Calculated properties

When amorphous indium zinc oxide (In:Zn = 5:1 in atomic ratio) with interstitial hydrogen (average over 11 sites with 2 In around the site) is calculated with HSE06 (remark: a learned potential made the glass; probably too shallow; leaves out levels buried in the valence band), the E_KS − E_CBM for the occupied H level, q = -1 is -1.55 eV.
We ran DD-PBE0 on amorphous indium antimony oxide (In:Sb = 5:1 in atomic ratio) with interstitial hydrogen (averaged over sites) (remark: a learned potential made the glass; leaves out levels buried in the valence band, so may be too shallow) and found that its E_KS − E_CBM for the occupied H level, q = -1 is -2.34 eV.